Simulation summary

compound & case & functional & remark & E_seg relative to a substitutional site in bulk NiSi (negative if bound) [eV] \\
\hline
Ag_Ni at the (110) twin boundary of MnP-type NiSi & Ni-site substitution at the loosest site, GB area per solute 0.68 nm² & DFT-r2SCAN & not checked against measurements & -0.40 \\